Simulation summary

compound & symmetry & functional & remark & result \\
\hline
rhombohedral RbNdSe2(0001)/orthorhombic La3TaO7(110) & - & r²SCAN+rVV10 & - & work of separation 1.12 J/m²; shortest distance across 2.53 Å; interface dipole -1.68 eV \\
brannerite-type zinc metavanadate & - & r2SCAN & - & energy of formation -2.33 eV per atom \\
cubic gold(111)/orthorhombic NdRhO3(100) & - & r²SCAN+rVV10 & - & shortest distance across 2.18 Å; interface dipole 0.640 eV \\
tantalum nitride (10-11) [P-6m2]/tetragonal silver indium sulfide (110) & - & r²SCAN+rVV10 & - & shortest distance across 2.44 Å; interface dipole -0.762 eV \\
R-3m KSmS2(0001) on R-3 BaSnF6(11-20) & - & r²SCAN+rVV10 with HSE06 band edges & 4f levels left out & valence offset (film less substrate) 7.39 eV; conduction offset (film less substrate) 2.73 eV \\
film of hexagonal titanium(0001) on tetragonal Ba4As2O(001) & - & r²SCAN+rVV10 with HSE06 band edges & this method failed a lab check: a barrier's change between two metals on one substrate & electron barrier -0.0583 eV; hole barrier 1.19 eV \\
film of cubic palladium diantimonide (111) on rhombohedral RbTmO2(0001) & - & r²SCAN+rVV10 with HSE06 band edges & this method failed a lab check: a barrier's change between two metals on one substrate; 4f levels left out & electron barrier 4.37 eV; hole barrier 0.743 eV \\
P-6m2 WN(0001) on P4/mmm TaRu(101) & - & r²SCAN+rVV10 & - & work of separation 5.99 J/m²; shortest distance across 2.45 Å; contact potential 0.656 eV \\
cubic terbium nitride (100)/cubic indium phosphide (110) & - & r²SCAN+rVV10 & - & work of separation 0.708 J/m²; shortest distance across 2.33 Å; interface dipole -1.64 eV \\
gallium selenide monolayer supported on magnesium(0001) & - & r²SCAN+rVV10 with HSE06 band edges & this method failed a lab check: a barrier's change between two contacts, against spectra & electron barrier 0.572 eV; hole barrier 2.42 eV \\
gallium arsenide/gallium phosphide on a (001) In0.344Ga0.656P substrate & - & HSE06 with spin–orbit coupling & - & electron barrier from the first layer into the second 0.00131 eV; hole barrier from the first layer into the second 0.406 eV; theoretical first layer's gap 1.37 eV; theoretical second layer's gap 1.78 eV \\
RaZnO2 & P3121 & r2SCAN & - & energy of formation -2.16 eV per atom \\